Computed values

gaseous Cr(CO)4(NH3), name: amminetetracarbonylchromium by binary-encounter-Bethe (BEB) theory on G0W0 levels//ωB97X-D3(BJ) (remark: not checked against measurements) => total electron impact ionisation cross-section at 8 eV 0.264 Å², total electron impact ionisation cross-section at 10 eV 1.01 Å², total electron impact ionisation cross-section at 12 eV 1.69 Å², total electron impact ionisation cross-section at 15 eV 2.87 Å², total electron impact ionisation cross-section at 20 eV 6.60 Å², total electron impact ionisation cross-section at 30 eV 12.7 Å²